At the r2SCAN+rVV10 level, a free-standing (-111) slab of monoclinic (P21/c) ZrO2 with 6 cation layers (Al-doped at the slab center, 2 Al on Zr sites and 1 oxygen vacancy per 44 Å², unpassivated) (remark: not checked against measurements; the doped film is only metastable) shows a ⟨ECoN⟩ of Al of 4.65, a ⟨d_bond⟩ of Al of 1.857 Å, an average Bader charge of Al of 2.50 e, a minimum Al–Al separation of 3.29 Å, a separation of the closest Al–V_O pair of 2.20 Å and an average bond vector change in regions remote from the dopants of 0.09 Å. According to r2SCAN+rVV10, a free-standing (-111) slab of monoclinic (P21/c) HfO2 with 6 cation layers (2×1 cell, bare, doped with 2 Al for Hf and 1 O vacancy per 87 Å² cell, dopants in the middle layers) (remark: not checked against measurements) has a ⟨ECoN⟩ of Al of 4.85, a ⟨d_bond⟩ of Al of 1.897 Å, an average Bader charge of Al of 2.51 e, a minimum Al–Al separation of 2.89 Å, a separation of the closest Al–V_O pair of 2.25 Å and an average bond vector change in regions remote from the dopants of 0.02 Å.